First-principles data

Calculations on In3 Pd4 Sb1 Sr2 (P-4m2, no. 115) with r2SCAN meta-GGA yield a total DOS at the Fermi energy calculated with SOC of 0.37 per eV per atom. Calculations on Ir3 Ni1 (Pmmm, no. 47) with r2SCAN meta-GGA (remark: metallic, and in good metals electrons carry most of the heat) yield a B/G ratio of 1.80, a longitudinal wave velocity of 5.40 km s⁻¹, a transverse speed of sound of 3.05 km s⁻¹, a Debye-averaged speed of sound of 3.39 km s⁻¹, a Debye temperature θD of 425 K and a minimum lattice thermal conductivity of 1.1 W/(m K). Calculations on Ge1 Ir1 P1 (Pmn2_1, no. 31) with r2SCAN meta-GGA yield an elastic shear modulus of 127 GPa, a tensile modulus of 310 GPa, a ν of 0.22, a theoretical density of 10.3 g/cm^3, a bulk modulus (K) of 181 GPa and a universal anisotropy index A^U of 0.47. With r2SCAN+U+rVV10, we obtain for Cd2 Cl9 Cu1 Rb3 (C2/m, no. 12) a number of electrons in occupied 4p states per Rb atom of 6.0, a centroid of the occupied Rb 4p PDOS (E_VBM = 0) of -8.88 eV, a number of electrons in occupied 3d states per Cu atom of 9.3, a centroid of the occupied Cu 3d PDOS (E_VBM = 0) of -3.44 eV, a number of electrons in occupied 4d states per Cd atom of 10 and a centroid of the occupied Cd 4d PDOS (E_VBM = 0) of -7.06 eV.